Q: What does transition-state theory on rev-vdW-DF2//r2SCAN+rVV10 give for the reaction Ru(acac)2(CO)2 → C12H13O6Ru* + H* (by C-H scission, with the H going to the surface's N; Ru(acac)2(CO)2 = bis(acetylacetonato)dicarbonylruthenium) on clean TiN(100) (1.78 nm² cell, gas at 10 Pa) (remark: this method missed its lab check on sticking probabilities; the adsorbed molecule has a nearly broken bond)?
A: The E_a(from adsorbed state, 250 °C) in the Arrhenius rate law is 1.30 eV, the common logarithm of the forward reaction rate coefficient (per second, from the adsorbed state) at 250 °C is -1.7 and the log10 of the forward turnover frequency in s⁻¹ at 250 °C, neglecting the reverse reaction is -1.7.

Q: What does transition-state theory on rev-vdW-DF2//r2SCAN+rVV10 give for the reaction Mo(C6H6)2 → C12H11Mo* + H* (by C-H scission) on wz-CoO(0001) with 5.7 bridging OH nm⁻², as a model of the native oxide on cobalt (1.40 nm² cell, gas at 10 Pa) (remark: this method missed its lab check on sticking probabilities; a lower path may exist; a structure isn't fully relaxed; the product can fall back, so it assumes a further step that takes 1 s; this method nearly closes the oxide's gap; with estimated vibrations)?
A: The base-10 logarithm of the per-site net rate in s⁻¹ at 150 °C, assuming no competing reactions is -20.0, the base-10 logarithm of the per-site net rate in s⁻¹ at 250 °C, assuming no competing reactions is -18.6, the base-10 logarithm of the per-site net rate in s⁻¹ at 350 °C, assuming no competing reactions is -17.7 and the base-10 logarithm of the per-site net rate in s⁻¹ at 450 °C, assuming no competing reactions is -17.0.

Task: estimate the transition-state theory on rev-vdW-DF2//r2SCAN+rVV10 result for the reaction Mo(cht)(CO)3 → Mo(cht)(CO)2* + CO (Mo(cht)(CO)3 = tricarbonyl(cycloheptatriene)molybdenum) on OH-terminated amorphous HfO2 (6.7 OH nm⁻²) (1.19 nm² cell, gas at 10 Pa) (remark: this method missed its lab check on sticking probabilities; one patch of a glass that a learned potential made; the saddle may be that of another motion).
Answer: E_a(from adsorbed state, 250 °C) in the Arrhenius rate law 1.81 eV, common logarithm of the forward reaction rate coefficient (per second, from the adsorbed state) at 250 °C -5.4, base-10 logarithm of the reverse rate coefficient in s⁻¹ at 250 °C 6.3 and log10 of the reaction probability at 250 °C -15.3

Q: What does transition-state theory on r2SCAN+rVV10 give for the reaction [C4H9S]* + HfCl4 → Cl* + [C4H9S]HfCl3* at a full inhibitor layer of butanethiol (bound by BuSH + OH* → C4H9S* + H2O; 5.5 per nm²) on (0001) facet of wurtzite-type ZnO bearing 5.6 bridging hydroxyl (OH) groups per square nanometer (1.44 nm² cell, gas at 10 Pa) (remark: not checked against measurements; from a constrained structure, not a true saddle; in the adsorbed product the ligand only bridges to the surface; other bonds change too; the polar slab has an unscreened field; the product can fall back, so it assumes a further step that takes 1 s; the top may be a constrained point on the way into the layer; the top of the way in, as none of the reaction's own was located; with estimated vibrations)?
A: The base-10 logarithm of the per-site net rate in s⁻¹ at 150 °C, assuming no competing reactions is -23.1, the base-10 logarithm of the per-site net rate in s⁻¹ at 250 °C, assuming no competing reactions is -19.3 and the base-10 logarithm of the per-site net rate in s⁻¹ at 350 °C, assuming no competing reactions is -18.2.

Q: What does r2SCAN+rVV10 give for the reaction Ru(acac)2(CO)2 → C12H13O6Ru* + H* (by C-H scission; Ru(acac)2(CO)2 = bis(acetylacetonato)dicarbonylruthenium) on Cu(111) (clean surface) (1.48 nm² cell)?
A: The Bader charge on the reacting Cu atom in the transition state is 0.14 e, the Bader charge on the reacting C atom in the transition state is -0.12 e and the Bader charge on the reacting H atom in the transition state is -0.10 e.

Q: What does transition-state theory on rev-vdW-DF2//r2SCAN+rVV10 give for the reaction Hf(NMe2)4 → Hf(NMe2)3* + NMe2* (Hf(NMe2)4 = tetrakis(dimethylamido)hafnium) at a full inhibitor layer of phenol (bound by phenol → C6H5O* + ½ H2; 2.7 per nm²) on W(110) (clean surface) (1.48 nm² cell, gas at 10 Pa) (remark: not checked against measurements; the product can fall back, so it assumes a further step that takes 1 s; with estimated vibrations)?
A: The base-10 logarithm of the per-site net rate in s⁻¹ at 150 °C, assuming no competing reactions is -15.2, the base-10 logarithm of the per-site net rate in s⁻¹ at 250 °C, assuming no competing reactions is -16.0 and the base-10 logarithm of the per-site net rate in s⁻¹ at 350 °C, assuming no competing reactions is -16.6.

Task: estimate the HSE06-D3(BJ)//r2SCAN+rVV10 result for the reaction B2H6 → B2H5* + H* (with further changes of bonds) on Ge(100)-(2×1), with one H on each dimer atom (1.28 nm² cell) (remark: r2SCAN+rVV10 missed its lab check on barriers; a lower path may exist).
Answer: ΔE‡ (from the adsorbed state) 3.09 eV and transition-state level, with the zero of energy at the separated reactants 2.81 eV

Task: estimate the r2SCAN+rVV10 result for MoCl5 adsorbed on a full inhibitor layer of ethanol (bound by EtOH + OH* → C2H5O* + H2O; 4.5 per nm²) on monoclinic ZrO2(-111), hydroxylated (4.5 bridging OH per nm²) (1.33 nm² cell) (remark: not checked against measurements).
Answer: energy change on adsorption of the intact molecule (negative if bound) -0.64 eV

Q: What does r2SCAN+rVV10 give for the reaction Hf(NO3)4 → HfN4O12* (with its ring open) on bare cubic TaN(100), distorted (1.54 nm² cell) (remark: not checked against measurements; a structure isn't fully relaxed; the ideal slab's distortion is peculiar to this cell)?
A: The ΔE, separated reactants → adsorbed products, annealed surface is -9.37 eV.

Task: estimate the optB88-vdW//r2SCAN+rVV10 result for the reaction Mo(PhEt)(PhEt·H)* + H2 → MoH(PhEt)(PhEt·H)* + H* (with that H on an atom that held the fragment) on β-Si3N4(0001) with 6.0 OH and 6.0 NH per nm², carrying the product of O-H* + Mo(PhEt)2 → O-Mo(PhEt)(PhEt·H)* (1.50 nm² cell) (remark: not checked against measurements; a product has no bond to the surface, and might desorb; other bonds change too; the reference surface relaxed to a lower form; the slab has a lower form; the surface rearranged as it relaxed).
Answer: ΔE_r for forming the adsorbed products from the non-interacting reactants -0.47 eV

Task: estimate the transition-state theory on r2SCAN+rVV10 result for bis(cyclopentadienyl)dimethylhafnium adsorbed on a full inhibitor layer of 3-hexyne (bound by hexyne → C6H9* + ½ H2; 3.2 per nm²), less one molecule per cell, on Ru(0001) (clean surface) (1.57 nm² cell, gas at 10 Pa) (remark: not checked against measurements; with estimated vibrations).
Answer: log10 of the equilibrium site occupancy (fraction of sites) by the intact molecule at 250 °C, neglecting reactions -9.0

Q: What does transition-state theory on optB88-vdW//r2SCAN+rVV10 (no better than guessing on published processes) give for the initial uptake of (cyclopentadienyl)trimethoxohafnium with no inhibitor on bare cubic TaN(100), distorted versus amorphous SiO2 with 4.1 OH per nm² (precursor at 10 Pa) (remark: r2SCAN+rVV10 missed its lab check on sticking probabilities; first steps on ideal surfaces, not a film's selectivity; one patch of a glass that a learned potential made; the slab has a lower form; this approach missed its lab check on selectivity; uptake on TaN(100) may be too high)?
A: The log10 of the uptake rate on TaN(100) over that on SiO2 at 150 °C is 0.0, the log10 of the uptake rate on TaN(100) over that on SiO2 at 250 °C is 0.0 and the log10 of the uptake rate on TaN(100) over that on SiO2 at 350 °C is 0.1.

Task: estimate the transition-state theory on optB88-vdW//r2SCAN+rVV10 result for the reaction [C4H12O3Si]* + Mo(CO)6 → [C4H12O3Si]Mo(CO)5* + CO at a full inhibitor layer of butyltrihydroxysilane (bound by Si(nBu)(OH)3 → SiC4H11O3* + ½ H2; 5.2 per nm²) on Mo(110) (clean surface) (1.54 nm² cell, gas at 10 Pa) (remark: not checked against measurements; from a constrained structure, not a true saddle; the reference layer relaxed to a lower form; with estimated vibrations).
Answer: E_a(from adsorbed state, 250 °C) in the Arrhenius rate law 4.75 eV, common logarithm of the forward reaction rate coefficient (per second, from the adsorbed state) at 250 °C -36.8 and log10 of the reaction probability at 250 °C -49.1

Task: estimate the r2SCAN+rVV10 result for the reaction MoO2Cl2 → MoO2Cl* + Cl* at a full inhibitor layer of acetic acid (bound by AcOH → C2H3O2* + ½ H2; 7.2 per nm²), less one molecule per cell, on Pt(111) (clean surface) (1.67 nm² cell) (remark: not checked against measurements; includes a rearrangement of the surface; the inhibitors move aside, over an unknown barrier).
Answer: ΔE_r for forming the adsorbed products from the non-interacting reactants -0.85 eV

Q: What does transition-state theory on HSE06-D3(BJ)//r2SCAN+rVV10 give for the reaction Si-H* + MoOCl4 → Si-Cl* + MoHOCl3 on Si(100)-(2×1), with one NH2 and one H on each dimer, and every NH2 on the same side of the row (1.18 nm² cell, gas at 10 Pa) (remark: r2SCAN+rVV10 missed its lab check on sticking probabilities; an electron probably moves on adsorption; its electronic state is in doubt; with estimated vibrations)?
A: The base-10 logarithm of the per-site net rate in s⁻¹ at 150 °C, assuming no competing reactions is 1.7, the base-10 logarithm of the per-site net rate in s⁻¹ at 250 °C, assuming no competing reactions is 3.7, the base-10 logarithm of the per-site net rate in s⁻¹ at 350 °C, assuming no competing reactions is 4.1 and the base-10 logarithm of the per-site net rate in s⁻¹ at 450 °C, assuming no competing reactions is 4.0.

Q: What does ωB97M-V//r2SCAN+rVV10 give for (1-ethyl-1,4-cyclohexadiene)(ethylbenzene)ruthenium adsorbed on SiO2(101) (α-cristobalite, 4.9 Si-H/nm²) (1.63 nm² cell) (remark: not checked against measurements)?
A: The energy change on adsorption of the intact molecule (negative if bound) is -0.75 eV.

Task: estimate the transition-state theory on optB88-vdW//r2SCAN+rVV10 result for bis(ethylcyclopentadienyl)ruthenium adsorbed on a full inhibitor layer of aniline (bound by aniline → aniline*; 0.9 per nm²) on amorphous Al2O3 surface with 7.2 F atoms per nm² (1.11 nm² cell) (remark: not checked against measurements; one patch of a glass that a learned potential made; the slab has a lower form; with estimated vibrations).
Answer: activation energy of non-dissociative desorption at 250 °C (Arrhenius) 1.01 eV, log10 of the rate coefficient for molecular desorption in s⁻¹ at 150 °C 6.2, log10 of the rate coefficient for molecular desorption in s⁻¹ at 250 °C 8.5 and log10 of the rate coefficient for molecular desorption in s⁻¹ at 350 °C 10.1

Q: What does transition-state theory on r2SCAN+rVV10 give for the reaction C4H10O3P* + H2 → BuPO3H2 + H* at a full inhibitor layer of butylphosphonic acid (bound by BuPO3H2 → PC4H10O3* + H*; 3.8 per nm²) on bare (001) face of TiSi2 in the C54 structure (Strukturbericht notation) (1.57 nm² cell, gas at 10 Pa) (remark: this method missed its lab check on layers' densities and losses; may be too slow, as its settled product isn't used; the slab has a lower form)?
A: The Arrhenius activation energy for product desorption into the gas phase at 250 °C is 3.04 eV, the log₁₀ of the Arrhenius prefactor for desorption of the gaseous reaction product, in s⁻¹, at 250 °C is 20.4 and the log10 of the first-order rate constant for desorption of the gaseous product in s⁻¹ at 250 °C is -8.8.

Task: estimate the optB88-vdW//r2SCAN+rVV10 result for the reaction C2H5O* + H2O → EtOH + OH* at a full inhibitor layer of ethanol (bound by EtOH + OH* → C2H5O* + H2O; 4.7 per nm²) on OH-terminated amorphous Ta2O5 (4.7 OH nm⁻²) (1.27 nm² cell) (remark: r2SCAN+rVV10 missed its lab check on layers' densities and losses; one patch of a glass that a learned potential made; the slab has a lower form).
Answer: ΔE‡ (from the adsorbed state) 0.66 eV, transition-state level, with the zero of energy at the separated reactants -0.01 eV, ΔE_r for forming the adsorbed products from the non-interacting reactants -0.26 eV, reaction energy from the separated reactants to the separated products 0.42 eV and by-product desorption energy 0.68 eV

Task: estimate the rev-vdW-DF2//r2SCAN+rVV10 result for the reaction C2H5O* → C2H5* + O* at a full inhibitor layer of ethanol (bound by EtOH → C2H5O* + ½ H2; 5.4 per nm²) on bare Co(0001) (1.47 nm² cell) (remark: r2SCAN+rVV10 missed its lab check on layers' densities and losses).
Answer: E_a 1.32 eV

Q: What does r2SCAN+rVV10 give for H2 adsorbed on amorphous WO3 with 4.1 OH per nm² (a model of tungsten's native oxide), carrying the product of O-H* + MoCp2H2 → O-MoH2(C5H5)* + CpH (1.46 nm² cell) (remark: one patch of a glass that a learned potential made)?
A: The dipole moment change per cell upon adsorption (positive end outward = positive) is 0.01 e Å, the ΔZPE for adsorption is 0.07 eV and the harmonic-limit adsorption entropy at 250 °C, 1 bar is -85 J/(mol K).

Task: estimate the r2SCAN+rVV10 result for SiCl4 adsorbed on Cl/Si0.5Ge0.5(100)-(2×1) (two Cl per dimer, one on each atom) (1.22 nm² cell) (remark: not checked against measurements; one random arrangement of the alloy).
Answer: energy change on adsorption of the intact molecule (negative if bound) -0.29 eV